Simulation summary

According to PET-OMAD-S+D3(BJ) (machine-learned potential), 1T-SnSSe has a formation energy per atom of -0.5 eV atom⁻¹.
At the LAK level, Al2Ga2InAs5 in #8 (remark: doubtful: it includes the strain energy of another functional's geometry) shows a formation energy per atom of -0.5 eV atom⁻¹.
According to PET-OMat-S (machine-learned potential), TiPdSi2 in Pmc21 has a formation energy per atom of -0.5 eV atom⁻¹.
According to LDA, In2SeS in Pmn21 (remark: doubtful: it includes the strain energy of another functional's geometry) has a formation energy per atom of -0.5 eV atom⁻¹.
According to r2SCAN, GaScMgO4 in #160 has a formation energy per atom of -3.0 eV atom⁻¹.
According to MACE-MPA-0 (machine-learned potential), InAl5Sc2O12 in #146 has a formation energy per atom of -3.1 eV atom⁻¹.
At the rev-vdW-DF2 level, sulvanite-type copper tantalum sulfide in #215 (remark: doubtful: it includes the strain energy of another functional's geometry) shows a formation energy per atom of -0.7 eV atom⁻¹.
According to PBE+D3(BJ), chalcopyrite copper aluminum diselenide (remark: doubtful: it includes the strain energy of another functional's geometry) has a formation energy per atom of -0.6 eV atom⁻¹.